DFT-PBEsol gives K4AuBr2Cl (space group P2/m) a mean electron effective mass of 0.67 m_e. N12 gives SrPdCl6 (strontium palladium chloride) (space group R-3) a volume of 26.0 Å³/atom. MS-B86bl predicts that Al2PSb (space group R3m) (P = 4 GPa) has a theoretical band gap of 0.61 eV. HSEsol predicts that Co3PdSi4 (cobalt palladium silicide) (space group R3) has a density of states within about 0.2 eV of the Fermi level of 0.313 states/eV per atom. RPA@r2SCAN gives LiTlS (lithium thallium sulfide) (space group P3m1) a formation energy of -0.90 eV/atom. MS-PBEl predicts that In5PAs2Sb2 (space group C2/m) (remark: doubtful: it includes the strain energy of another functional's geometry) has a formation energy of 0.01 eV/atom. r2SCAN+SOC gives W6B3C (space group Amm2) a volume of 11.4 Å³/atom. DFT-PBEsol gives Cd8S3Se5 (space group R3m) a volume of 26.8 Å³/atom. Experimentally, unstrained C (diamond, Fd-3m) has a highest zone-centre phonon of 1332 cm⁻¹ (single crystal, Raman). r2SCAN+rVV10 gives rhombohedral graphite (carbon) (uniaxial ε_[11-20] = +2%, ε⊥ = 0) (remark: without LO-TO splitting) a highest zone-center phonon frequency of 1549 cm-1. DFT-PBEsol predicts that Cs2Rb2AuIBr2 (space group Cmmm) has a transverse speed of sound in a polycrystal of 1.139 km/s and an elastic Debye temperature of 106.0 K. DFT (r2SCAN) predicts that Nb5Mo (space group Cmmm) (remark: without LO-TO splitting) has a highest zone-center phonon frequency of 234 cm-1. SevenNet-0 (machine-learned potential) gives AgNaSn2I6 (silver sodium tin iodide) (space group R3) an elastic constant C44 of 4.72 GPa, a Poisson's ratio (Hill average) of 0.328, a longitudinal speed of sound in a polycrystal of 1.879 km/s, a transverse speed of sound in a polycrystal of 0.951 km/s and an elastic Debye temperature of 92.39 K.